DFT results

r2SCAN predicts that a (100)-oriented ordered Si0.5Ge0.5C surface (space group P-4m2) (7.9 Å thick hydrogen-passivated film) has an ionization potential of 4.9 eV.
PBEsol predicts that a (001) slab of CrP (≈9 Å thick, P → As substitution at the outermost P sites) has a work function of 4.9 eV.